compound, case, method, remark, reaction energy per added molecule (from 0 to 0.9 per nm²) [eV], reaction energy per added molecule (from 0.9 to 1.8 per nm²) [eV], reaction energy per added molecule (from 1.8 to 2.7 per nm²) [eV], reaction energy per added molecule (from 2.7 to 3.6 per nm²) [eV]
a-Al₂O₃ with an OH site density of 7.2 sites/nm², "inhibitor layer of trichloro(propyl)silane (bound by Si(nPr)Cl3 + H* → SiC3H7Cl2* + HCl), 1.11 nm² cell", HSE06-D3(BJ)//r2SCAN+rVV10, r2SCAN+rVV10 missed its lab check on layers' densities and losses; one patch of a glass that a learned potential made; the slab has a lower form, -1.22, -1.16, -0.84, 0.00